Calculated properties

* a-ZrO2/Pt interface: r2SCAN (remark: a learned potential made the glass) work function of the separated electrode 5.36 eV, work per unit area to separate the interface without relaxation 1.41 J/m^2
* a-HfO2/W interface: r2SCAN (remark: a learned potential made the glass) work function of the separated electrode 4.31 eV, work per unit area to separate the interface without relaxation 3.08 J/m^2